Simulation summary

Ni₃AgAl₄ intermetallic [No. 123], nickel-site iron (Fe(Ni)) (site 1 of 2), 1 out of 12
functional: GAM
remark: doubtful: it includes the strain energy of another functional's geometry
substitution energy: 0.90 eV

ordered BiSbSe₀.₅Te₂.₅ [No. 12], bismuth-site lead (Pb(Bi)), 1 out of 6
functional: N12
remark: doubtful: it includes the strain energy of another functional's geometry
substitution energy: 0.42 eV

ordered Hg₀.₅Zn₀.₅Se₀.₂₅Te₀.₇₅ [No. 115], zinc-site antimony (Sb(Zn)), 1 out of 8
functional: DFT-LDA
remark: doubtful: it includes the strain energy of another functional's geometry
substitution energy: 2.14 eV

Mn₆FeCo intermetallic [No. 123], cobalt-site copper (Cu(Co)), 1 out of 4
functional: MACE-MPA-0 (machine-learned potential)
substitution energy: 1.17 eV

La₅Pt₂Sn intermetallic [No. 69], lanthanum-site strontium (Sr(La)) (3-fold site), 1 out of 20
functional: MACE-MPA-0 (machine-learned potential)
substitution energy: 0.29 eV

ordered GeS₀.₁₂₅Se₀.₆₂₅Te₀.₂₅ [No. 6], tellurium-site bismuth (Bi(Te)) (site 2 of 2), 1 out of 4
functional: BEEF-vdW
substitution energy: 1.46 eV

titanium niobium germanide Ti₂Nb₃Ge₃ [No. 193], titanium-site zirconium (Zr(Ti)), 1 out of 8
functional: HSE06 hybrid DFT
substitution energy: 0.56 eV

Mo3VS3Te5 [P1], Ta substituting for Mo (site 1 of 3), 1 in 6
functional: DFT-LDA
remark: doubtful: it includes the strain energy of another functional's geometry
substitution energy: -0.59 eV

Ag₃Zn₂Al₆ intermetallic [No. 166], zinc-site tin (Sn(Zn)), 1 out of 8
functional: AM05
remark: doubtful: it includes the strain energy of another functional's geometry
substitution energy: 0.61 eV

Ta₃AlC₂ MAX phase, carbon-site silicon (Si(C)), 1 out of 16
functional: r2SCAN meta-GGA
substitution energy: 4.31 eV

La₂CrAl₃ intermetallic [No. 194], chromium-site manganese (Mn(Cr)), 1 out of 6
functional: DFT (PBEsol)
substitution energy: -0.35 eV

Ag₂Bi₂O₂SSe [No. 99], sulfur-site chlorine (Cl(S)), 1 out of 4
functional: HSE06+D3(BJ)
remark: doubtful: it includes the strain energy of another functional's geometry
substitution energy: 0.51 eV

L21 HfNi₂Al, hafnium-site gallium (Ga(Hf)), 1 out of 8
functional: DFT (PBEsol)
substitution energy: 0.90 eV

Ba2Sc2O5 [Cm], N substituting for O (4-fold site), 1 in 20
functional: r2SCAN meta-GGA
substitution energy: 5.43 eV

gold tin antimonide AuSn₄Sb₃ [No. 31], tin-site gallium (Ga(Sn)) (site 1 of 3), 1 out of 16
functional: MACE-MPA-0 (machine-learned potential)
substitution energy: -0.15 eV

magnesium gallium tin nitride MgGa₂SnN₄ [No. 121], tin-site lead (Pb(Sn)), 1 out of 4
functional: HSE06 hybrid DFT
remark: doubtful: it includes the strain energy of another functional's geometry
substitution energy: 2.08 eV

Sc₄P₃Te [No. 194], phosphorus-site selenium (Se(P)) (site 1 of 2), 1 out of 18
functional: DFT (PBEsol)
substitution energy: -0.58 eV

ordered SnGe₀.₅Si₁.₅N₄ [No. 12], silicon-site antimony (Sb(Si)) (6-fold site), 1 out of 6
functional: AM05
remark: doubtful: it includes the strain energy of another functional's geometry
substitution energy: 4.12 eV

ZnGePAs [No. 9], phosphorus-site tellurium (Te(P)), 1 out of 8
functional: PET-OMat-S (machine-learned potential)
substitution energy: 0.57 eV

yttrium vanadium oxide Y₂V₂O₇ [No. 12], oxygen-site chlorine (Cl(O)) (site 3 of 3), 1 out of 21
functional: r2SCAN meta-GGA
remark: doubtful: the cells may differ in a second way, such as a distortion that only some of them made, so their differences needn't come from the stated change
substitution energy: 2.37 eV

strontium calcium manganese selenide SrCaMnSe₃ [No. 63], selenium-site iodine (I(Se)) (6-fold site), 1 out of 18
functional: DFT (PBEsol)
remark: not the ground state
substitution energy: 1.30 eV

ZnGeO₃ (zinc metagermanate) [No. 62], germanium-site ruthenium (Ru(Ge)), 1 out of 8
functional: HSE06 hybrid DFT
substitution energy: 2.17 eV

BaFeAl₃ intermetallic [No. 221], iron-site osmium (Os(Fe)), 1 out of 7
functional: HSE06 hybrid DFT
remark: doubtful: it includes the strain energy of another functional's geometry
substitution energy: -2.31 eV

Ti₂Al intermetallic [No. 139], aluminum-site lead (Pb(Al)), 1 out of 9
functional: r2SCAN-L
remark: doubtful: it includes the strain energy of another functional's geometry
substitution energy: 1.15 eV